DFT results

Al7BN8 (No. 8), Na_B, atomically ordered alloy | DD-RSH-CAM | E(+/0) - E_VBM 1.18 eV | E_CBM - E(+/0) 4.73 eV | E(0/-) - E_VBM 1.49 eV | E_CBM - E(0/-) 4.43 eV | E(-/2-) - E_VBM 1.92 eV | E_CBM - E(-/2-) 3.99 eV
c-BP, Cr_i | r2SCAN with HSE06 band edges (remark: a lower state may be missing; less sure for a partly filled d or f shell) | E(+/0) - E_VBM 0.76 eV | E_CBM - E(+/0) 1.21 eV
aluminum interstitial in amorphous Si4O5N2, average of the lowest-energy sites of the cells | DD-PBE0 on r2SCAN geometries (remark: not checked against measurements; a learned potential made the glass; charge or spin leaves the guest in some cells) | E(+/0) - E_VBM 4.18 eV
2H-MoTe2 (No. 194), Ru_Mo | DD-RSH-CAM (remark: less sure for a partly filled d or f shell) | E(+/0) - E_VBM 0.39 eV | E_CBM - E(+/0) 0.75 eV
Zn substituting for W in free-standing monolayer 2H-WS2 | r2SCAN+rVV10+SOC (remark: such values missed their lab check) | E(-/2-) - E_VBM 1.97 eV | E_CBM - E(-/2-) -0.26 eV | vacuum-referenced (-1/-2) charge transition level -3.75 eV
indium aluminum nitride (InAl7N8) (No. 8), O_i, atomically ordered alloy | DFT-HSE06 (remark: a lower state may be missing; the host's gap may be too narrow; this method missed its lab check) | E(+/0) - E_VBM 1.29 eV | E_CBM - E(+/0) 3.26 eV | E(0/2-) - E_VBM 2.93 eV | E_CBM - E(0/2-) 1.62 eV
anatase (TiO2), Ru_i | DD-RSH-CAM (remark: a lower state may be missing; less sure for a partly filled d or f shell; the guest may have taken a host atom's site; this method missed its lab check) | E(5+/4+) - E_VBM 2.07 eV | E_CBM - E(5+/4+) 2.59 eV | E(4+/3+) - E_VBM 2.67 eV | E_CBM - E(4+/3+) 1.99 eV
m-HfO2, F_O-N_i complex, ground-state structure at each charge state q | DFT-HSE06 (remark: the pair may not be bound; not checked against measurements) | E(2+/0) - E_VBM 2.23 eV | ∂(ε(+2/0) − E_VBM)/∂P 8 meV/GPa | ∂(E_CBM − ε(+2/0))/∂P -8 meV/GPa
zinc indium gallium oxide (ZnInGaO4) (No. 160), Ir_In | G0W0@r2SCAN + r2SCAN relaxation energies (remark: spin-orbit coupling matters here, and is left out; less sure for a partly filled d or f shell; the host's gap may be too narrow; a doubtful quasiparticle; not converged with the cell's size; not checked against measurements) | E(+/0) - E_VBM 2.33 eV
bixbyite In2O3 (No. 206), Ru_In, ground-state structure at each charge state q | DFT-r2SCAN (remark: not checked against measurements) | E(2+/+) - E_VBM 0.95 eV | ∂(ε(+2/+1) − E_VBM)/∂P -10 meV/GPa | ∂(E_CBM − ε(+2/+1))/∂P 44 meV/GPa
wurtzite GaN, F_i, spin magnetic moments of 1 and 0 μB in charge states 0 and -1, respectively | HISS (remark: one charge is never the lowest (negative U); this method missed its lab check) | E(0/-) - E_VBM 1.16 eV | E_CBM - E(0/-) 2.90 eV
beta-Si3N4 (P63/m), B on Si's site next to interstitial H, in its lowest form at each charge | DD-r2SCAN (remark: the pair may not be bound; not checked against measurements) | E(0/2-) - E_VBM 4.66 eV | ∂(ε(0/-2) − E_VBM)/∂P 3 meV/GPa | ∂(E_CBM − ε(0/-2))/∂P 11 meV/GPa
zinc-blende GeSi, vanadium substitutional on Ge | DD-RSH-CAM (remark: may be too deep; less sure for a partly filled d or f shell; this method missed its lab check) | E(0/-) - E_VBM 0.24 eV | E_CBM - E(0/-) 0.77 eV
cubic SrTiO3 (Pm-3m), interstitial W | DD-RSH-CAM (remark: a lower state may be missing; spin-orbit coupling matters here, and is left out; less sure for a partly filled d or f shell; this method missed its lab check) | E(3+/+) - E_VBM 3.50 eV | E_CBM - E(3+/+) 0.77 eV | E(+/0) - E_VBM 3.93 eV | E_CBM - E(+/0) 0.34 eV
2H-WSe2, Rh_W | DD-RSH-CAM (remark: less sure for a partly filled d or f shell; a charge may not be stable) | E(-/2-) - E_VBM 1.40 eV | E_CBM - E(-/2-) 0.11 eV
β-Ga2O3 (No. 12), N_i, ground-state structure at each charge state q | DD-r2SCAN (remark: not checked against measurements) | E(+/0) - E_VBM 2.86 eV | ∂(ε(+1/0) − E_VBM)/∂P -6 meV/GPa | ∂(E_CBM − ε(+1/0))/∂P 51 meV/GPa
tetragonal BaTiO3, P_O, substitutional site 1b, coordination number 2 with Ti ligands, mean bond length at the site 2.05 Å | r2SCAN with HSE06 band edges (remark: the perfect host is probably unstable at 0 K; an unsure finite-size correction; the host's gap is unsure; this method missed its lab check) | E(5+/3+) - E_VBM 2.39 eV | E_CBM - E(5+/3+) 0.92 eV
4H-SiC (No. 186), N_C-P_Si complex, ground-state structure at each charge state q | DFT-HSE06 (remark: the pair may not be bound; not checked against measurements) | E(2+/0) - E_VBM 2.05 eV | ∂(ε(+2/0) − E_VBM)/∂P 16 meV/GPa | ∂(E_CBM − ε(+2/0))/∂P -14 meV/GPa
GeSi3 (No. 115), Sr_Si, ordered alloy, 2g site coordinated by 2 Si and 2 Ge, mean distance 2.38 Å | DFT-HSE06 (remark: this method missed its lab check) | E(+/0) - E_VBM 0.25 eV | E_CBM - E(+/0) 0.67 eV
zinc-blende AlP (F-43m), Si on Al's site | DD-RSH-CAM + a hydrogenic model with r2SCAN's band mass (remark: not converged with the cell's size; this method missed its lab check) | E(+/0) - E_VBM 2.44 eV | E_CBM - E(+/0) 0.05 eV
B-Nb2O5, Ru_i | r2SCAN with HSE06 band edges (remark: a lower state may be missing; less sure for a partly filled d or f shell; an unsure finite-size correction; the carriers may be the host's own; a charge may not be stable; the host's gap is unsure) | E(6+/5+) - E_VBM 0.55 eV | E_CBM - E(6+/5+) 3.52 eV
copper interstitial in amorphous Zr2Al2O7, average of the lowest-energy sites of the cells | PBEsol on r2SCAN geometries (remark: not checked against measurements; a learned potential made the glass) | E(2+/+) - E_VBM 1.25 eV
quartz-type GeO2, V_Ge-H_i complex, ground-state structure at each charge state q | DFT-HSE06 (remark: not checked against measurements) | E(0/-) - E_VBM 3.05 eV | ∂(ε(0/-1) − E_VBM)/∂P -10 meV/GPa | ∂(E_CBM − ε(0/-1))/∂P 66 meV/GPa
lanthanum interstitial in amorphous Si2N2O, average of the lowest-energy sites of the cells | DD-PBE0 on r2SCAN geometries (remark: not checked against measurements; a learned potential made the glass; the guest binds to a flaw of the glass in some cells) | E(3+/+) - E_VBM 1.97 eV
zinc-blende GaSb (F-43m), Cu on Ga's site | DFT-HSE06 (remark: an unsure finite-size correction; spin-orbit coupling matters here, and is left out; may be too deep; less sure for a partly filled d or f shell; a charge may not be stable; this method missed its lab check) | E(0/-) - E_VBM 0.15 eV | E_CBM - E(0/-) 0.73 eV | E(-/2-) - E_VBM 0.33 eV | E_CBM - E(-/2-) 0.55 eV
N on O's site in amorphous In-Ga-Zn oxide (In:Ga:Zn = 2:1:3), mean over sites | DFT-r2SCAN (remark: a learned potential made the glass; not checked against measurements, and a related check on crystals missed) | E(+/-) - E_VBM 0.68 eV
extra Ba atom in amorphous fluorosilicate glass (SiOF) with 7% F, average of the lowest-energy sites of the cells | r2SCAN+rVV10 on r2SCAN geometries (remark: not checked against measurements; the glass is a bond-switching model) | E(2+/0) - E_VBM 4.19 eV
calcium interstitial in amorphous Si4O5N2, average of the lowest-energy sites of the cells | PBEsol on r2SCAN geometries (remark: not checked against measurements; a learned potential made the glass) | E(2+/0) - E_VBM 1.75 eV
wurtzite AlN (No. 186), N_Al, net spin moment: 2 μB for charge -2, 1 μB for charge -3, metastable defect configuration for charge -3 | DFT-HSE06 | E(2-/3-) - E_VBM 4.12 eV | E_CBM - E(2-/3-) 1.48 eV
an adatom of Sb on free-standing monolayer 1T-HfS2 | DFT-HSE06 (remark: such values missed their lab check) | E(2+/+) - E_VBM 0.84 eV | E_CBM - E(2+/+) 1.34 eV | vacuum-referenced (+2/+1) charge transition level -6.21 eV | E(+/0) - E_VBM 1.58 eV | E_CBM - E(+/0) 0.60 eV | vacuum-referenced (+1/0) charge transition level -5.48 eV
rock-salt MgO, Co_Mg, ground-state structure at each charge state q | DFT-HSE06 (remark: not checked against measurements) | E(0/-) - E_VBM 5.07 eV | ∂(ε(0/-1) − E_VBM)/∂P 18 meV/GPa | ∂(E_CBM − ε(0/-1))/∂P 47 meV/GPa
diamond cubic Si (No. 227), Mn_Si, ground-state structure at each charge state q | DFT-HSE06 | E(-/2-) - E_VBM 0.99 eV | ∂(ε(-1/-2) − E_VBM)/∂P 7 meV/GPa | ∂(E_CBM − ε(-1/-2))/∂P -25 meV/GPa